r2SCAN gives Sc3Pd2Cu (space group P4/mmm) a cell volume per atom of 17.6 Å³ per atom.
LDA gives Pd₃Mg (space group I4/mmm) a cell volume per atom of 14.5 Å³ per atom.